Simulation summary

amorphous InGaZnO4 generated with a cooling rate of 3 K/ps, Ga atom (bonded to 4 O at 1.84 to 1.91 Å), sample 8, generated by quenching, no defect introduced by LAK on r2SCAN geometries (remark: such values missed their lab check; a learned potential made the glass) → ⁷¹Ga C_Q -20.7 MHz